Calculated properties

formula, case, functional, remark, partial charge of the reacting Cu atom at the transition state from Bader analysis [e], partial charge of the reacting C atom at the transition state from Bader analysis [e], partial charge of the reacting H atom at the transition state from Bader analysis [e]
clean (111) surface of copper, "reaction Hf(NEtMe)4 → C12H31HfN4* + H* (by C-H scission; Hf(NEtMe)4 = tetrakis(ethylmethylamido)hafnium) at a full inhibitor layer of 3-hexyne (bound by hexyne → C6H9* + ½ H2; 2.7 per nm²), less one molecule per cell,, 1.48 nm² cell", r2SCAN+rVV10, "the inhibitors move aside, over an unknown barrier", 0.04, 0.49, -0.27